Compound, Case, Functional, Remark, Harmonic wavenumber [cm-1]
OH-terminated α-cristobalite SiO₂(101) with 4.9 single Si-OH groups per nm², "band of the symmetric B-Cl stretch of Cl bonded to B (mixed with the skeletal bend at B bonded to two Cl and O; motion of the slab's own bonds; one mode per cell) at the reacting site after the step O-H* + BCl3 → O-BCl2* + HCl, computational cell 1.6 nm² in area", DFT-PBEsol, "such values missed their lab check in r2SCAN+rVV10; the product may have lower forms; less sure, as it couples to atoms that were held", 515